Crystal & Space group & Theory & Remark & top zone-centre optical mode [cm-1] \\
\hline
Ti6Ta2Mo & P-3 & PBEsol & without LO-TO splitting & 254 \\